When the gas-phase dissociative ionization e⁻ + SiCl3(acac) → SiCl3⁺ + acac + 2 e⁻ (acac: acetylacetonato) is calculated with B2GP-PLYP-D3(BJ)//ωB97X-D3(BJ) (remark: not checked against measurements), the 0 K thermochemical threshold energy is 12.05 eV.
We ran r²SCAN-D4//ωB97X-D3(BJ) on the gas-phase dissociative electron attachment e⁻ + Ga(MeCp)Me → Ga(MeCp) + CH3⁻ (remark: not checked against measurements) and found that its 0 K thermochemical threshold energy is 0.43 eV.
We ran CCSD(T)//ωB97X-D3(BJ) on the MoF3Cl + F⁺ + 2e⁻ channel in the electron ionization of gas-phase MoF4Cl (remark: not checked against measurements; some of this molecule's thresholds have a large triples correction) and found that its 0 K thermochemical threshold energy is 21.21 eV.
When the gas-phase dissociative ionization e⁻ + AuI2 → AuI⁺ + I + 2 e⁻ is calculated with PBE0-D3(BJ)//ωB97X-D3(BJ) (remark: not checked against measurements), the 0 K thermochemical threshold energy is 11.08 eV.
When the gas-phase dissociative electron attachment e⁻ + Ga(acac)2 → Ga(acac)⁻ + acac (acac: acetylacetonato) is calculated with PBE0-D3(BJ)//ωB97X-D3(BJ) (remark: not checked against measurements), the 0 K thermochemical threshold energy is 1.69 eV.
We ran ωB97M-V//ωB97X-D3(BJ) on the gas-phase ion-pair formation e⁻ + ZnMe(SiH3) → ZnMe⁺ + SiH3⁻ + e⁻ (remark: not checked against measurements) and found that its 0 K thermochemical threshold energy is 8.83 eV.
When the electron-attachment-induced fragmentation of vapor-phase CHBr2 into CBr2⁻ and neutral H is calculated with r²SCAN-D4//ωB97X-D3(BJ) (remark: not checked against measurements), the 0 K thermochemical threshold energy is 1.70 eV.
When dissociative electron capture by gaseous Bi(SiH3)2 to form the Bi(SiH3)⁻ anion and neutral SiH3 is calculated with PBE0-D3(BJ)//ωB97X-D3(BJ) (remark: not checked against measurements), the 0 K thermochemical threshold energy is 0.42 eV.
We ran CCSD(T)//ωB97X-D3(BJ) on the gas-phase ion-pair formation e⁻ + AlEt2Cl → AlEt2⁺ + Cl⁻ + e⁻ (remark: not checked against measurements) and found that its 0 K thermochemical threshold energy is 7.81 eV.
When CH2CCl⁺ formation from gas-phase C2H3Cl (e⁻ + C2H3Cl → CH2CCl⁺ + H + 2e⁻) (parent molecule: chloroethylene) is calculated with PBE0-D3(BJ)//ωB97X-D3(BJ), the 0 K thermochemical threshold energy is 12.63 eV.
When dissociative electron capture by gaseous BCl(AsH3) to form the BCl⁻ anion and neutral AsH3 is calculated with ωB97M-V//ωB97X-D3(BJ) (remark: not checked against measurements; the neutral has a lower form), the 0 K thermochemical threshold energy is 0.15 eV.
We ran PBE0-D3(BJ)//ωB97X-D3(BJ) on the gas-phase dissociative ionization e⁻ + SnBr3I → SnBr2I + Br⁺ + 2 e⁻ (remark: not checked against measurements) and found that its 0 K thermochemical threshold energy is 14.63 eV.
We ran PBE0-D3(BJ)//ωB97X-D3(BJ) on the production of OH⁻ plus Ru(OH)3 by dissociative attachment of a free electron to vapor-phase Ru(OH)4 (remark: not checked against measurements) and found that its 0 K thermochemical threshold energy is 1.20 eV.
When the gas-phase dissociative electron attachment e⁻ + GeMe2Cl2 → GeMe2Cl + Cl⁻ is calculated with CCSD(T)//ωB97X-D3(BJ) (remark: not checked against measurements), the 0 K thermochemical threshold energy is 0.78 eV.
We ran B2GP-PLYP-D3(BJ)//ωB97X-D3(BJ) on the gas-phase dissociative electron attachment e⁻ + Hf(NMe2)2(OEt) → Hf(NMe2)(OEt) + NMe2⁻ (remark: not checked against measurements) and found that its 0 K thermochemical threshold energy is 3.29 eV.
We ran B2GP-PLYP-D3(BJ)//ωB97X-D3(BJ) on the gas-phase dissociative electron attachment e⁻ + Cu(OMe) → Cu⁻ + OCH3 (remark: not checked against measurements) and found that its 0 K thermochemical threshold energy is 1.44 eV.
When the gas-phase ion-pair formation e⁻ + MoMe → Mo⁺ + CH3⁻ + e⁻ is calculated with CCSD(T)//ωB97X-D3(BJ) (remark: not checked against measurements), the 0 K thermochemical threshold energy is 9.06 eV.
We ran r²SCAN-D4//ωB97X-D3(BJ) on the gas-phase dissociative electron attachment e⁻ + GeCpMe3 → GeCpMe2 + CH3⁻ (remark: not checked against measurements) and found that its 0 K thermochemical threshold energy is 3.24 eV.
When the gas-phase dissociative ionization e⁻ + HfCl2(OMe)2 → HfCl2(OMe) + OCH3⁺ (rearranged) + 2 e⁻ is calculated with B2GP-PLYP-D3(BJ)//ωB97X-D3(BJ) (remark: not checked against measurements), the 0 K thermochemical threshold energy is 12.52 eV.
We ran CCSD(T)//ωB97X-D3(BJ) on RuF2⁺ formation from gas-phase RuOF2 (e⁻ + RuOF2 → RuF2⁺ + O + 2e⁻) (remark: not checked against measurements; some of this molecule's thresholds have a large triples correction) and found that its 0 K thermochemical threshold energy is 14.76 eV.
We ran r²SCAN-D4//ωB97X-D3(BJ) on dissociative electron capture by gaseous O2CH to give HCO + O⁻ (parent molecule: the neutral radical of the formato ligand) (remark: not checked against measurements) and found that its 0 K thermochemical threshold energy is 3.10 eV.
We ran r²SCAN-D4//ωB97X-D3(BJ) on the gas-phase dissociative electron attachment e⁻ + Fe(CO)4(PH3) → Fe(CO)4⁻ + PH3 (remark: not checked against measurements; the double hybrid and the other functionals disagree) and found that its 0 K thermochemical threshold energy is -1.05 eV.
We ran PBE0-D3(BJ)//ωB97X-D3(BJ) on electron-impact ion-pair formation of I⁺ and H⁻ from gas-phase HI (remark: not checked against measurements) and found that its 0 K thermochemical threshold energy is 12.71 eV.
We ran PBE0-D3(BJ)//ωB97X-D3(BJ) on dissociative electron capture by gaseous C2F5Cl to give C2F5 + Cl⁻ (parent molecule: chloropentafluoroethane) (remark: not checked against measurements) and found that its 0 K thermochemical threshold energy is -0.01 eV.
When the gas-phase dissociative electron attachment e⁻ + AlBr3(NHMe2) → AlBr2(NHMe2) + Br⁻ is calculated with PBE0-D3(BJ)//ωB97X-D3(BJ) (remark: not checked against measurements), the 0 K thermochemical threshold energy is 1.25 eV.
We ran B2GP-PLYP-D3(BJ)//ωB97X-D3(BJ) on the electron-attachment-induced fragmentation of vapor-phase PFBr into PBr⁻ and neutral F (remark: not checked against measurements) and found that its 0 K thermochemical threshold energy is 3.52 eV.
When electron-impact ion-pair formation from gas-phase FeF2(CO) producing FeF2⁻ and CO⁺ is calculated with r²SCAN-D4//ωB97X-D3(BJ) (remark: not checked against measurements), the 0 K thermochemical threshold energy is 12.92 eV.
When the gas-phase dissociative ionization e⁻ + CHF2CHF → CHF2CF⁺ + H + 2 e⁻ (parent molecule: 1,2,2-trifluoroethyl radical) is calculated with B2GP-PLYP-D3(BJ)//ωB97X-D3(BJ) (remark: not checked against measurements), the 0 K thermochemical threshold energy is 14.07 eV.
We ran CCSD(T)//ωB97X-D3(BJ) on the electron-attachment-induced fragmentation of vapor-phase SnClI3 into SnClI2⁻ and neutral I (remark: not checked against measurements) and found that its 0 K thermochemical threshold energy is -1.67 eV.
We ran ωB97M-V//ωB97X-D3(BJ) on the gas-phase ion-pair formation e⁻ + NiCl2(OMe2) → NiCl(OMe2)⁺ + Cl⁻ + e⁻ (remark: not checked against measurements) and found that its 0 K thermochemical threshold energy is 7.41 eV.
We ran ωB97M-V//ωB97X-D3(BJ) on the gas-phase dissociative ionization e⁻ + SnMe2(OMe)2 → SnMe2(OMe) + OCH3⁺ (rearranged) + 2 e⁻ (remark: not checked against measurements) and found that its 0 K thermochemical threshold energy is 10.60 eV.
We ran ωB97M-V//ωB97X-D3(BJ) on the gas-phase dissociative ionization e⁻ + Nb(NtBu)Cl3 → Nb(NtBu)Cl2 + Cl⁺ + 2 e⁻ (remark: not checked against measurements) and found that its 0 K thermochemical threshold energy is 17.50 eV.